Q: What does HSE06 give for Fe on Al's site in α-Al2O3 (R-3c) (charge 0, spin 5/2, about C3 symmetry)?
A: The net spin on all the Al atoms is 0.03 electrons, the net spin on all the Fe atoms is 4.28 electrons and the net spin on all the O atoms is 0.70 electrons.